Computed values

When the reaction PH* → P* + H* (decomposition of an adsorbed fragment; the group's H moves to a surface Ge atom that is two bonds from its site) bridging the two atoms of one dimer (Ge and Ge) on (001)-(2×1) surface of Si with a Ge surface layer one atom thick, clean away from the reaction site (2.36 nm² supercell) is calculated with r²SCAN+rVV10, the length of the new H-Ge bond in the product is 1.54 Å.